revPBE gives a sheet of TlGaTe2 (+1.5% uniaxial strain in its plane, at right angles to a shortest lattice vector) a theoretical Eg of 0.65 eV.
HSE06@PBE gives InAl2GaPAs3 (Pm) (+1.5% biaxial strain in the (001) plane, other dimensions held) a theoretical Eg of 1.68 eV.
DFT (PBEsol) predicts that VTaC2 (No. 123) has a theoretical Eg of 0.00 eV.
DFT-LDA predicts that LiTi3O4 (No. 65) has a theoretical Eg of 0.00 eV.
GW (G₀W₀@PBE) predicts that InBAl2N4 (No. 156) has a theoretical Eg of 2.15 eV.
GLLB-SC gives wurtzite ZnO (No. 186) a theoretical Eg of 2.33 eV. As measured, ZnO (P63mc) has a band gap of 3.4 eV (298 K).
DFT (PBEsol) gives ordered Mo0.5W0.5N (No. 187) (+1.6% biaxial strain in the (10-10) plane) a theoretical Eg of 0.00 eV.
HSE06@PBE predicts that Mo2S3Te (P3m1) (-4.5% biaxial strain in the (0001) plane, other dimensions held) has a theoretical Eg of 0.98 eV.
r2SCAN meta-GGA predicts that ordered Sn0.25Si0.25Ge0.5 (No. 6) (+0.75% biaxial strain in the (100) plane) has a theoretical Eg of 0.00 eV.
HSE06 hybrid DFT predicts that BiSbSeTe2 (No. 12) (+3% biaxial strain in the (100) plane) (remark: doubtful: the step to a band edge, which was taken from another method's bands, may not hold here) has a theoretical Eg of 0.00 eV.
HSE06@PBE predicts that Cs2CaSnBr6 (No. 123) has a theoretical Eg of 1.79 eV.
r2SCAN meta-GGA gives zinc-blende ZnS (No. 216) a theoretical Eg of 2.79 eV. In experiments on ZnS (F-43m), the band gap is 3.6 eV (sphalerite).